Calculated properties

Calculations on Pb substituting for Al (next to 7 Al, 3 Ir and 1 Ti) in TiIr2Al8 (Immm) (4.17% Pb) with BEEF-vdW (remark: doubtful: the average over energy may be far from the value at the Fermi level itself, and can even change the other way) yield a density of states within about 0.4 eV of the Fermi level of 0.308 states/eV per atom.
With BLYP, we obtain for Ti$_{2}$MoP$_{2}$ (P4/mbm, No. 127) a density of states within about 0.4 eV of the Fermi level of 0.677 states/eV per atom.
With HSE, we obtain for neutral V$_{F}$ (site 3 of 3) in Ruddlesden-Popper K$_{3}$Cu$_{2}$F$_{7}$ (24-atom simulation cell) a density of states within about 0.4 eV of the Fermi level of 0.087 states/eV per atom, a spin polarisation near the Fermi level of -100 %, a net spin moment of the cell of 3 μB and a largest spin moment on one atom of 0.701 μB.
Calculations on Au substituting for Pt in BaCaPtAl (R3m) (14.3% Au) with GGA-PBEsol yield a density of states within about 0.4 eV of the Fermi level of 0.892 states/eV per atom.
With r²SCAN, we obtain for Zn$_{In}$ (site 2 of 3) in PtIn$_{5}$ (Fmmm, No. 69) (1 in every 20 substituted) a density of states within about 0.4 eV of the Fermi level of 0.252 states/eV per atom.
Calculations on Zn3Ga5 (R-3m) with WC (remark: doubtful) yield a density of states within about 0.4 eV of the Fermi level of 0.342 states/eV per atom.
Calculations on Ag (Im-3m) with HSE yield a density of states within about 0.4 eV of the Fermi level of 0.240 states/eV per atom.
With optB88-vdW, we obtain for Ti$_{Nb}$ (site 4 of 4) in ordered Ta$_{0.5}$Nb$_{0.5}$N (P3m1, No. 156) (dopant: Ti, 25%) a density of states within about 0.4 eV of the Fermi level of 0.252 states/eV per atom.
With GGA-PBEsol, we obtain for Ni2Au3CuSn6 (P-3m1) a density of states within about 0.4 eV of the Fermi level of 0.395 states/eV per atom.
With r2SCAN+rVV10, we obtain for Ag substituting for In in Ca5In (P4/mmm) (1 in 4) a density of states within about 0.4 eV of the Fermi level of 0.900 states/eV per atom.
With HSE, we obtain for Zn$_{Ni}$ in SrNiO$_{3}$ (strontium nickelate) (Pm$\bar{3}$m, No. 221) (1 in every 8 substituted) (remark: doubtful: the cell isn't fully relaxed) a density of states within about 0.4 eV of the Fermi level of 0.306 states/eV per atom, a spin polarisation near the Fermi level of 21.65 %, a net spin moment of the cell of 2.334 μB and a largest spin moment on one atom of 1.077 μB.
Calculations on AuAg$_{15}$In$_{4}$ (P4/mmm, No. 123) with r²SCAN yield a density of states within about 0.4 eV of the Fermi level of 0.290 states/eV per atom.
Calculations on Ag$_{Ga}$ in chromium gallium carbide MAX phase (1 in every 8 substituted) with optB86b-vdW yield a density of states within about 0.4 eV of the Fermi level of 0.869 states/eV per atom.
Calculations on RhZn$_{2}$Al$_{6}$ (P31m, No. 157) with OFR2 yield a density of states within about 0.4 eV of the Fermi level of 0.351 states/eV per atom.
Calculations on Ag$_{Rh}$ (next to 8 Rh and 4 V) in VRh$_{6}$Ga (P4/mmm, No. 123) (1 in every 24 substituted) with GGA-PBEsol yield a density of states within about 0.4 eV of the Fermi level of 0.881 states/eV per atom.
With r²SCAN, we obtain for neutral vanadium on the palladium site in VPt$_{4}$Pd$_{2}$ (C2/m, No. 12) (28-atom simulation cell) a density of states within about 0.4 eV of the Fermi level of 0.958 states/eV per atom.
With HSE03+SOC, we obtain for Ta$_{2}$TiSi$_{3}$C$_{6}$ (P3m1, No. 156) a density of states within about 0.4 eV of the Fermi level of 0.260 states/eV per atom.
Calculations on Cd substituting for Sn in α-SnO (P4/nmm) (1 in 16) with rVV10 yield a density of states within about 0.4 eV of the Fermi level of 0.050 states/eV per atom.
With GGA-PBEsol, we obtain for In$_{Ge}$ (site 1 of 3) in La$_{2}$Cu$_{3}$MnGe$_{4}$ (C222, No. 21) (1 in every 12 substituted) a density of states within about 0.4 eV of the Fermi level of 0.450 states/eV per atom, a spin polarisation near the Fermi level of -10.56 % and a largest spin moment on one atom of 3.346 μB.
With optPBE-vdW, we obtain for Ru$_{5}$Ir$_{6}$Co (Immm, No. 71) a density of states within about 0.4 eV of the Fermi level of 1.038 states/eV per atom, a spin polarisation near the Fermi level of -2.74 % and a largest spin moment on one atom of 0.848 μB.
Calculations on Ba3SrLa2O6 (C2) with GGA-PBEsol yield a density of states within about 0.4 eV of the Fermi level of 0.262 states/eV per atom and an energy of mixing from Ba2LaO3 and Sr2LaO3 in the Immm structure of 5.523 meV/atom.
With BEEF-vdW, we obtain for Ba$_{2}$MgPd$_{4}$In$_{3}$ (P$\bar{4}$m2, No. 115) a density of states within about 0.4 eV of the Fermi level of 0.533 states/eV per atom.
Calculations on Sc3Cu2Ga9 (C2/m) with GGA-PBEsol yield a density of states within about 0.4 eV of the Fermi level of 0.342 states/eV per atom.
With HSEsol, we obtain for a neutral Te interstitial in Th7Te12 (P-6) (38-atom cell) a density of states within about 0.4 eV of the Fermi level of 0.206 states/eV per atom.
With r²SCAN, we obtain for Sb substituting for Mo in Mo2ReSnS8 (Cm) (1 in 4) a density of states within about 0.4 eV of the Fermi level of 0.213 states/eV per atom.
Calculations on a neutral Zn-on-Pd antisite in YPdZnGe2 (I-4m2) (25-atom cell) with r2SCAN+D3(BJ) yield a density of states within about 0.4 eV of the Fermi level of 0.251 states/eV per atom.
With DFT-LDA, we obtain for Y8C3NSe4 (R-3m) a density of states within about 0.4 eV of the Fermi level of 0.169 states/eV per atom.
With HSE, we obtain for Ag$_{8}$Si (C2/m, No. 12) (remark: doubtful) a density of states within about 0.4 eV of the Fermi level of 0.224 states/eV per atom.
With GGA-PBEsol, we obtain for Hf$_{3}$ZrV$_{4}$C$_{6}$N$_{2}$ (Pm, No. 6) (remark: doubtful: the cells may differ in a second way, such as a distortion that only some of them made, so their differences needn't come from the stated change) a density of states within about 0.4 eV of the Fermi level of 0.398 states/eV per atom and an energy of mixing from Hf2V2C3N and Zr2V2C3N in the R-3m structure of -0.438 meV/atom.
Calculations on S$_{N}$ in HfTiN (P3m1, No. 156) (1 in every 9 substituted) with AM05 yield a density of states within about 0.4 eV of the Fermi level of 0.715 states/eV per atom.
With optPBE-vdW, we obtain for ScZr3O (R-3m) a density of states within about 0.4 eV of the Fermi level of 1.002 states/eV per atom.
With r²SCAN, we obtain for neutral V$_{La}$ (14-fold site) in La$_{5}$Ag$_{2}$Zn (I4/mcm, No. 140) (32-atom simulation cell) a density of states within about 0.4 eV of the Fermi level of 1.111 states/eV per atom.